Computed values

Calculations on orthorhombic BRh$_{2}$ (No. 62) with rev-vdW-DF2 yield a maximum phonon frequency without LO-TO splitting of 562 cm-1, a zero-point energy of 0.046 eV per atom and a lattice vibrational entropy at T = 298 K per mol of formula units of 80.7 J/(mol K).
With rev-vdW-DF2, we obtain for RhSi (Pnma) a maximum phonon frequency without LO-TO splitting of 421 cm-1, a zero-point energy of 0.045 eV per atom and a lattice vibrational entropy at T = 298 K per mol of formula units of 50.7 J/(mol K).
Calculations on cubic TaH$_{2}$ (tantalum dihydride) (No. 225) with rev-vdW-DF2 yield a maximum phonon frequency without LO-TO splitting of 1416 cm-1, a zero-point energy of 0.161 eV per atom and a lattice vibrational entropy at T = 298 K per mol of formula units of 45.3 J/(mol K).
With rev-vdW-DF2, we obtain for α-molybdenum disilicide a maximum phonon frequency without LO-TO splitting of 440 cm-1, a zero-point energy of 0.052 eV per atom and a lattice vibrational entropy at T = 298 K per mol of formula units of 61.1 J/(mol K).
With rev-vdW-DF2, we obtain for monoclinic V$_{6}$O$_{13}$ (hexavanadium tridecaoxide) (No. 12) (remark: its phonons are doubtful; open d shells are described poorly without a U) a maximum phonon frequency without LO-TO splitting of 886 cm-1, a zero-point energy of 0.069 eV per atom and a lattice vibrational entropy at T = 298 K per mol of formula units of 337.5 J/(mol K).
Calculations on MoP2 (Cmc21) with rev-vdW-DF2 yield a maximum phonon frequency without LO-TO splitting of 520 cm-1, a zero-point energy of 0.055 eV per atom and a lattice vibrational entropy at T = 298 K per mol of formula units of 60.0 J/(mol K).
Calculations on cubic Al$_{12}$W (No. 204) with rev-vdW-DF2 yield a maximum phonon frequency without LO-TO splitting of 360 cm-1, a zero-point energy of 0.041 eV per atom and a lattice vibrational entropy at T = 298 K per mol of formula units of 343.0 J/(mol K).
Calculations on tetragonal N$_{5}$Nb$_{4}$ (No. 87) with rev-vdW-DF2 yield a maximum phonon frequency without LO-TO splitting of 676 cm-1, a zero-point energy of 0.069 eV per atom and a lattice vibrational entropy at T = 298 K per mol of formula units of 162.0 J/(mol K).
With rev-vdW-DF2, we obtain for orthorhombic V$_{2}$P (divanadium phosphide) (No. 62) a maximum phonon frequency without LO-TO splitting of 497 cm-1, a zero-point energy of 0.051 eV per atom and a lattice vibrational entropy at T = 298 K per mol of formula units of 67.1 J/(mol K).
With rev-vdW-DF2, we obtain for Al (aluminum) a maximum phonon frequency without LO-TO splitting of 320 cm-1, a zero-point energy of 0.038 eV per atom and a lattice vibrational entropy at T = 298 K per mol of formula units of 28.0 J/(mol K).
Calculations on cubic HfZn$_{22}$ (No. 227) with rev-vdW-DF2 yield a maximum phonon frequency without LO-TO splitting of 271 cm-1, a zero-point energy of 0.022 eV per atom and a lattice vibrational entropy at T = 298 K per mol of formula units of 987.0 J/(mol K).
With rev-vdW-DF2, we obtain for trigonal OTi$_{6}$ (No. 163) a maximum phonon frequency without LO-TO splitting of 506 cm-1, a zero-point energy of 0.047 eV per atom and a lattice vibrational entropy at T = 298 K per mol of formula units of 170.2 J/(mol K).
Calculations on trigonal HNi$_{2}$ (No. 164) with rev-vdW-DF2 yield a maximum phonon frequency without LO-TO splitting of 826 cm-1, a zero-point energy of 0.067 eV per atom and a lattice vibrational entropy at T = 298 K per mol of formula units of 62.4 J/(mol K).
With rev-vdW-DF2, we obtain for α-aluminum oxide (No. 167) a maximum phonon frequency without LO-TO splitting of 815 cm-1, a zero-point energy of 0.090 eV per atom and a lattice vibrational entropy at T = 298 K per mol of formula units of 54.1 J/(mol K).
With rev-vdW-DF2, we obtain for Pd3B (Pnma) a maximum phonon frequency without LO-TO splitting of 532 cm-1, a zero-point energy of 0.039 eV per atom and a lattice vibrational entropy at T = 298 K per mol of formula units of 122.4 J/(mol K).
With rev-vdW-DF2, we obtain for tetragonal Hf$_{3}$P (No. 86) a maximum phonon frequency without LO-TO splitting of 332 cm-1, a zero-point energy of 0.030 eV per atom and a lattice vibrational entropy at T = 298 K per mol of formula units of 141.4 J/(mol K).
With rev-vdW-DF2, we obtain for rock-salt TiC (Fm-3m) a maximum phonon frequency without LO-TO splitting of 732 cm-1, a zero-point energy of 0.083 eV per atom and a lattice vibrational entropy at T = 298 K per mol of formula units of 24.8 J/(mol K).
With rev-vdW-DF2, we obtain for rhombohedral VF$_{3}$ (vanadium(III) fluoride) (No. 167) (remark: open d shells are described poorly without a U) a maximum phonon frequency without LO-TO splitting of 501 cm-1, a zero-point energy of 0.055 eV per atom and a lattice vibrational entropy at T = 298 K per mol of formula units of 86.5 J/(mol K).
Calculations on monoclinic RhF$_{5}$ (rhodium pentafluoride) (No. 14) with rev-vdW-DF2 (remark: open d shells are described poorly without a U) yield a maximum phonon frequency without LO-TO splitting of 706 cm-1, a zero-point energy of 0.057 eV per atom and a lattice vibrational entropy at T = 298 K per mol of formula units of 153.4 J/(mol K).
Calculations on C14 TiZn$_{2}$ (No. 194) with rev-vdW-DF2 yield a maximum phonon frequency without LO-TO splitting of 307 cm-1, a zero-point energy of 0.030 eV per atom and a lattice vibrational entropy at T = 298 K per mol of formula units of 99.2 J/(mol K).
With rev-vdW-DF2, we obtain for L12 AlZr$_{3}$ a maximum phonon frequency without LO-TO splitting of 256 cm-1, a zero-point energy of 0.030 eV per atom and a lattice vibrational entropy at T = 298 K per mol of formula units of 133.1 J/(mol K).
With rev-vdW-DF2, we obtain for monoclinic MoF$_{5}$ (molybdenum pentafluoride) (No. 12) (remark: has imaginary modes; open d shells are described poorly without a U) a maximum phonon frequency without LO-TO splitting of 757 cm-1, a zero-point energy of 0.055 eV per atom and a lattice vibrational entropy at T = 298 K per mol of formula units of 165.4 J/(mol K).
Calculations on MoH (P63/mmc) with rev-vdW-DF2 yield a maximum phonon frequency without LO-TO splitting of 1072 cm-1, a zero-point energy of 0.098 eV per atom and a lattice vibrational entropy at T = 298 K per mol of formula units of 32.7 J/(mol K).
With rev-vdW-DF2, we obtain for alpha-quartz SiO2 (P3221) a maximum phonon frequency without LO-TO splitting of 1191 cm-1, a zero-point energy of 0.102 eV per atom and a lattice vibrational entropy at T = 298 K per mol of formula units of 42.7 J/(mol K).
Calculations on Nb6Zn7 (R-3m) with rev-vdW-DF2 yield a maximum phonon frequency without LO-TO splitting of 296 cm-1, a zero-point energy of 0.031 eV per atom and a lattice vibrational entropy at T = 298 K per mol of formula units of 422.7 J/(mol K).
With rev-vdW-DF2, we obtain for B2 AlIr a maximum phonon frequency without LO-TO splitting of 424 cm-1, a zero-point energy of 0.041 eV per atom and a lattice vibrational entropy at T = 298 K per mol of formula units of 55.9 J/(mol K).
With rev-vdW-DF2, we obtain for AlB2-type zirconium diboride a maximum phonon frequency without LO-TO splitting of 781 cm-1, a zero-point energy of 0.090 eV per atom and a lattice vibrational entropy at T = 298 K per mol of formula units of 36.2 J/(mol K).
Calculations on gamma-vanadium dihydride with rev-vdW-DF2 yield a maximum phonon frequency without LO-TO splitting of 1451 cm-1, a zero-point energy of 0.176 eV per atom and a lattice vibrational entropy at T = 298 K per mol of formula units of 26.9 J/(mol K).
Calculations on trigonal C$_{5}$V$_{6}$ with rev-vdW-DF2 yield a maximum phonon frequency without LO-TO splitting of 807 cm-1, a zero-point energy of 0.084 eV per atom and a lattice vibrational entropy at T = 298 K per mol of formula units of 144.5 J/(mol K).
With rev-vdW-DF2, we obtain for A15 triniobium aluminide (No. 223) a maximum phonon frequency without LO-TO splitting of 292 cm-1, a zero-point energy of 0.031 eV per atom and a lattice vibrational entropy at T = 298 K per mol of formula units of 137.3 J/(mol K).
With rev-vdW-DF2, we obtain for Sc7Cl12 (R-3) (remark: has imaginary modes; its phonons are doubtful; open d shells are described poorly without a U) a maximum phonon frequency without LO-TO splitting of 326 cm-1, a zero-point energy of 0.034 eV per atom and a lattice vibrational entropy at T = 298 K per mol of formula units of 598.9 J/(mol K).
With rev-vdW-DF2, we obtain for hexagonal BPt$_{2}$ (No. 194) a maximum phonon frequency without LO-TO splitting of 545 cm-1, a zero-point energy of 0.041 eV per atom and a lattice vibrational entropy at T = 298 K per mol of formula units of 102.1 J/(mol K).